First-principles data

When CaAsP [C2, #5] (evaluated at temperature T = 300 K) is calculated with DFT (r2SCAN), the median MFP of heat-carrying phonons is 24 nm, the median group velocity of heat-carrying phonons is 2.8 km s⁻¹ and the median heat-carrier lifetime is 7.6 ps.
When AgZnPS4 [I-4] (at 600 K) is calculated with DFT (r2SCAN), the median MFP of heat-carrying phonons is 27 nm, the median group velocity of heat-carrying phonons is 2.0 km s⁻¹ and the median heat-carrier lifetime is 12 ps.
We ran r2SCAN+U on CaTi2O4-type MgCr2O4 (evaluated at temperature T = 300 K) and found that its median MFP of heat-carrying phonons is 41 nm, its median group velocity of heat-carrying phonons is 4.9 km s⁻¹ and its median heat-carrier lifetime is 7.0 ps.
When BaCu4TiO(PO4)4 [P42_12, #90] (evaluated at temperature T = 300 K) is calculated with DFT (r2SCAN), the median MFP of heat-carrying phonons is 21 nm, the median group velocity of heat-carrying phonons is 2.3 km s⁻¹ and the median heat-carrier lifetime is 9.3 ps.